When Au (isolated adatom) on ZrO2 (monoclinic, bare (-111) face) is calculated with transition-state theory on r2SCAN+rVV10 (remark: this method missed its lab check on barriers), the Γ_hop per path in the easiest direction at 25 °C is 550000 s⁻¹, the Γ_hop per path in the easiest direction at 100 °C is 1.1e+07 s⁻¹, the Γ_hop per path in the easiest direction at 250 °C is 3.6e+08 s⁻¹ and the Γ_hop per path in the easiest direction at 400 °C is 2.4e+09 s⁻¹. We ran transition-state theory on RPBE with r2SCAN+rVV10's prefactor on Mn/Pt(100) (single adatom) (remark: the same calculation in r2SCAN+rVV10 missed its lab check on barriers) and found that its Γ_hop per path in the easiest direction at 25 °C is 0.042 s⁻¹, its Γ_hop per path in the easiest direction at 100 °C is 27 s⁻¹, its Γ_hop per path in the easiest direction at 250 °C is 43000 s⁻¹ and its Γ_hop per path in the easiest direction at 400 °C is 2.6e+06 s⁻¹. When a single Ta adatom on Cu(111) under 1.5% of biaxial compression is calculated with transition-state theory on RPBE with r2SCAN+rVV10's prefactor (remark: not checked against measurements; only a scale, as the barrier is under 3 kT), the Γ_hop per path in the easiest direction at 25 °C is 3.8e+11 s⁻¹, the Γ_hop per path in the easiest direction at 100 °C is 5.1e+11 s⁻¹, the Γ_hop per path in the easiest direction at 250 °C is 7.1e+11 s⁻¹ and the Γ_hop per path in the easiest direction at 400 °C is 8.5e+11 s⁻¹. We ran transition-state theory on r2SCAN+rVV10 with RPBE's prefactor on Re/Ni(100) (single adatom) (remark: this method missed its lab check on barriers; the adatom is metastable, as it's lower once it enters or rearranges the surface) and found that its Γ_hop per path in the easiest direction at 25 °C is 6.4e-05 s⁻¹, its Γ_hop per path in the easiest direction at 100 °C is 0.15 s⁻¹, its Γ_hop per path in the easiest direction at 250 °C is 1100 s⁻¹ and its Γ_hop per path in the easiest direction at 400 °C is 150000 s⁻¹. When H/Mo(211) (single adatom) is calculated with transition-state theory on r2SCAN+rVV10 (remark: this method missed its lab check on barriers; the slab's magnetism may be an artefact), the Γ_hop per path in the easiest direction at 25 °C is 3.5e+06 s⁻¹, the Γ_hop per path in the easiest direction at 100 °C is 7.3e+07 s⁻¹, the Γ_hop per path in the easiest direction at 250 °C is 2.4e+09 s⁻¹ and the Γ_hop per path in the easiest direction at 400 °C is 1.7e+10 s⁻¹. When F/Mg(0001) (single adatom) is calculated with transition-state theory on RPBE with r2SCAN+rVV10's prefactor (remark: the same calculation in r2SCAN+rVV10 missed its lab check on barriers), the Γ_hop per path in the easiest direction at 25 °C is 4.4e+09 s⁻¹, the Γ_hop per path in the easiest direction at 100 °C is 1.7e+10 s⁻¹ and the Γ_hop per path in the easiest direction at 250 °C is 8.3e+10 s⁻¹. When a single Sn adatom on Ir(111) is calculated with transition-state theory on r2SCAN+rVV10 (remark: this method missed its lab check on barriers), the Γ_hop per path in the easiest direction at 25 °C is 7e+09 s⁻¹, the Γ_hop per path in the easiest direction at 100 °C is 2e+10 s⁻¹ and the Γ_hop per path in the easiest direction at 250 °C is 6.9e+10 s⁻¹. When Ge/Ag(100) (single adatom) is calculated with transition-state theory on r2SCAN+rVV10 (remark: this method missed its lab check on barriers), the Γ_hop per path in the easiest direction at 25 °C is 0.31 s⁻¹, the Γ_hop per path in the easiest direction at 100 °C is 130 s⁻¹, the Γ_hop per path in the easiest direction at 250 °C is 120000 s⁻¹ and the Γ_hop per path in the easiest direction at 400 °C is 5.5e+06 s⁻¹.